r2SCAN on r2SCAN+rVV10 geometries predicts that one He atom in amorphous SiO2 of ordinary density, built by bond switching (at one cell's lowest site, centred 3.05 Å from the nearest atom of the undisturbed glass, closest contact He to O 3.06 Å) (remark: not checked against measurements; the glass is a bond-switching model) has a solution energy (from the free gas, negative if bound) of -0.01 eV. r2SCAN predicts that hexagonal close-packed Re (remark: not checked against measurements; the lattice has imaginary phonons at 295 K in one or more functionals) has a Fermi surface area summed over both spins of 50.6 Å⁻², a mean Fermi velocity of 7.22 ×10⁵ m/s and a density of states at the Fermi level of 0.705 states/(eV atom). LAK on r2SCAN geometries predicts that a Ga atom (bonded to 4 O; 3.11 Å from the defect) at an O vacancy holding two H (charge 0; as two H on metals; the missing O was bonded to 2 In and 2 Zn; nearest metals In at 2.0 Å, Zn at 2.2 Å, In at 2.3 Å, Zn at 2.5 Å and Zn at 3.5 Å) in amorphous InGaZnO4 of low density (5.53 g/cm³) (remark: such values missed their lab check; a learned potential made the glass) has a quadrupole coupling C_Q of ⁷¹Ga of 20.1 MHz. r2SCAN-D4//ωB97X-D3(BJ) gives the gas-phase dissociative ionization e⁻ + La(SiH3)Cl2 → La(SiH3)Cl + Cl⁺ + 2 e⁻ (remark: not checked against measurements) a thermochemical threshold energy at 0 K of 18.29 eV. HSE06 gives tetragonal ZrH2 (relaxed using the r2SCAN functional) a mean Fermi velocity of 6.42 ×10⁵ m/s. LDA on r2SCAN+rVV10 geometries predicts that w-BN with a 180° domain wall on (10-10) (IDB* zigzag inversion domain boundary, +4% biaxial strain perpendicular to the c axis) (remark: not checked against measurements) has a wall energy of 723.3 mJ/m² and a barrier for the whole wall to move one step of 1554.4 mJ/m². r2SCAN gives hexagonal N1 Ta1 [P-6m2, hexagonal] (WC-type, uniaxial strain perpendicular to (0001), lateral lattice parameters fixed) (remark: not checked against measurements; approximate; only a few wavevectors were tested) a true stress at the first instability (by a soft phonon) of 84.4 GPa and an engineering tensile strain at the first instability of 14.6 %. TASK on r2SCAN+rVV10 geometries predicts that MoSe2 (2H polytype, P63/mmc) containing 5.0×10²⁰ N atoms per cm³ on 1.56% of its Se lattice sites (layered bulk, periodic dopants (q = 0), undoped r2SCAN+rVV10 cell, w/o SOC) (remark: not checked against measurements; its carriers are neither clearly free nor bound) has a shift of the conduction band edge on doping (aligned at the host's cores) of 0.045 eV, a spectral weight kept by the conduction band edge of 93 %, a share of the conduction band edge on N of 0.1 % and a spin splitting of the conduction band edge (minority minus majority) of 0.015 eV.